TiZrSnS$_6$, 2D slab by rev-vdW-DF2 (remark: doubtful: it includes the strain energy of another functional's geometry) => mixing energy relative to isostructural TiSn$_2$S$_6$ and TiZr$_2$S$_6$ sheets 9.244 meV atom⁻¹